| formula | case | method | remark | result |
|---|---|---|---|---|
| Dy-doped polar orthorhombic HfO2 (Pca2₁) with Dy on 6.25% of cation sites and charge-compensating vacancies on 1.56% of O sites | zero stress, single Hf30Dy2O63 SQS cell, homogeneous polarization switching with polar and spacer layers interchanged | LDA | not checked against measurements | energy of the reversed state relative to the start, with the dopants left in place 18.2 meV per formula unit; spontaneous polarization (half the charge switched along c) 51.5 μC/cm² |
| polar orthorhombic (Pca21) HfO2 with Gd on 6.25% of the cation sites and compensating vacancies on 1.56% of the O sites | stress-free, one quasi-random Hf30Gd2O63 cell, uniform polarization reversal with the polar and spacer layers swapping roles | r2SCAN | not checked against measurements | energy of the reversed state relative to the start, with the dopants left in place 17.9 meV per formula unit; spontaneous polarization (half the charge switched along c) 46.7 μC/cm² |
| polar orthorhombic (Pca21) ZrO2 with Ti on 6.25% of the cation sites | +3% biaxially strained (001) film, disorder represented by a single Zr30Ti2O64 SQS, concerted polarization flip, polar and spacer layers exchanging roles | PBEsol | not checked against measurements | energy of the reversed state relative to the start, with the dopants left in place 0.0 meV per formula unit; spontaneous polarization (half the charge switched along c) 36.5 μC/cm² |
| polar orthorhombic (Pca21) ZrO2 with Ti on 18.8% of the cation sites | zero stress, single Zr26Ti6O64 SQS cell, homogeneous polarization switching with polar and spacer layers interchanged | r2SCAN | not checked against measurements | energy of the reversed state relative to the start, with the dopants left in place -12.9 meV per formula unit; spontaneous polarization (half the charge switched along c) 39.4 μC/cm² |
| Sb-doped polar orthorhombic HfO2 (Pca2₁) with Sb on 18.8% of cation sites and charge-compensating vacancies on 4.69% of O sites | zero stress, single Hf26Sb6O61 SQS cell, homogeneous polarization switching with polar and spacer layers interchanged | PBEsol | not checked against measurements | energy of the reversed state relative to the start, with the dopants left in place 40.1 meV per formula unit; spontaneous polarization (half the charge switched along c) 35.4 μC/cm² |
| Y-doped, O-deficient Pca2_1 HfO2 with Y on 6.25% of cation sites and O vacancies on 1.56% (charge-compensating) plus 3.12% (uncompensated) of the O sites | zero stress, single Hf30Y2O61 SQS cell, homogeneous polarization switching with polar and spacer layers interchanged | r2SCAN | not checked against measurements; an electronic state is unsure | energy of the reversed state relative to the start, with the dopants left in place 18.0 meV per formula unit |
| polar orthorhombic (Pca21) HfO2 with C on 3.12% of the cation sites | zero stress, single Hf31CO64 SQS cell, homogeneous polarization switching with polar and spacer layers interchanged | LDA | not checked against measurements | energy of the reversed state relative to the start, with the dopants left in place 67.9 meV per formula unit; spontaneous polarization (half the charge switched along c) 50.9 μC/cm² |
| orthorhombic Pca2_1 Hf0.5Zr0.5O2 with La and Sc on 3.12% and 3.12% of the cation sites and compensating V_O on 1.56% of the O sites | zero stress, single Hf15Zr15LaScO63 SQS cell, homogeneous polarization switching with polar and spacer layers interchanged | LDA | not checked against measurements | energy of the reversed state relative to the start, with the dopants left in place 17.9 meV per formula unit; spontaneous polarization (half the charge switched along c) 51.1 μC/cm² |
| Fe-doped polar orthorhombic Hf0.5Zr0.5O2 (Pca2₁) with Fe on 6.25% of cation sites and charge-compensating vacancies on 1.56% of O sites | zero stress, single Hf15Zr15Fe2O63 SQS cell, homogeneous polarization switching with polar and spacer layers interchanged | LDA | not checked against measurements | energy of the reversed state relative to the start, with the dopants left in place 13.8 meV per formula unit; spontaneous polarization (half the charge switched along c) 52.1 μC/cm² |
| cation-codoped polar orthorhombic HfO2 containing Sc (3.12% of cation sites) and Nb (3.12% of cation sites) | zero stress, single Hf30ScNbO64 SQS cell, homogeneous polarization switching with polar and spacer layers interchanged | r2SCAN | not checked against measurements | energy of the reversed state relative to the start, with the dopants left in place -0.1 meV per formula unit; spontaneous polarization (half the charge switched along c) 52.2 μC/cm² |
| cation-codoped polar orthorhombic Hf0.5Zr0.5O2 containing Y (6.25% of cation sites) and Ta (6.25% of cation sites) | zero stress, single Hf14Zr14Y2Ta2O64 SQS cell, homogeneous polarization switching with polar and spacer layers interchanged | LDA | not checked against measurements | energy of the reversed state relative to the start, with the dopants left in place -2.2 meV per formula unit; spontaneous polarization (half the charge switched along c) 56.1 μC/cm² |
| cation-codoped polar orthorhombic ZrO2 containing Y (6.25% of cation sites) and Ta (6.25% of cation sites) | uniform switching through the tetragonal structure, (001) film, ε_biax = +2%, one quasirandom Zr28Y2Ta2O64 cell | r2SCAN | not checked against measurements; the tetragonal structure is no minimum here, so the path may pass by others | energy of the reversed state relative to the start, with the dopants left in place -4.2 meV per formula unit; spontaneous polarization (half the charge switched along c) 40.4 μC/cm² |
| Sc-doped polar orthorhombic ZrO2 (Pca2₁) with Sc on 6.25% of cation sites and charge-compensating vacancies on 1.56% of O sites | uniform switching through the tetragonal structure, (111) film, ε_biax = -1%, one quasirandom Zr30Sc2O63 cell | r2SCAN | not checked against measurements | energy of the reversed state relative to the start, with the dopants left in place 2.8 meV per formula unit; spontaneous polarization (half the charge switched along c) 49.7 μC/cm² |
| Mg-doped polar orthorhombic ZrO2 (Pca2₁) with Mg on 3.12% of cation sites and charge-compensating vacancies on 1.56% of O sites | +3% biaxially strained (001) film, disorder represented by a single Zr31MgO63 SQS, concerted polarization flip, polar and spacer layers exchanging roles | r²SCAN+rVV10 | not checked against measurements | energy of the reversed state relative to the start, with the dopants left in place 9.2 meV per formula unit; spontaneous polarization (half the charge switched along c) 36.1 μC/cm² |
| polar orthorhombic (Pca21) ZrO2 with Ti on 3.12% of the cation sites | stress-free, one quasi-random Zr31TiO64 cell, uniform polarization reversal with the polar and spacer layers swapping roles | r2SCAN | not checked against measurements | energy of the reversed state relative to the start, with the dopants left in place 0.0 meV per formula unit; spontaneous polarization (half the charge switched along c) 50.5 μC/cm² |
| polar orthorhombic (Pca21) HfO2 with Zr on 25% of the cation sites, with the dopants filling adjacent cation planes in turn, normal to the polar phase's b axis | stress-free, Hf24Zr8O64 cell, uniform polarization reversal with the polar and spacer layers swapping roles | r²SCAN+rVV10 | not checked against measurements | energy of the reversed state relative to the start, with the dopants left in place 0.0 meV per formula unit; spontaneous polarization (half the charge switched along c) 53.8 μC/cm² |